DFT results

SrPdPt2O6 (space group Cmmm, no. 65) was studied in optB88-vdW, where its volume per atom equals 13 Å^3/atom.

In2GaTe2Se (space group P-3m1) (+1.5% biaxial strain in the (11-20) plane) was studied in LDA (remark: doubtful), where its average DOS within approximately ±0.2 eV of the Fermi level equals 0.396 states/eV per atom.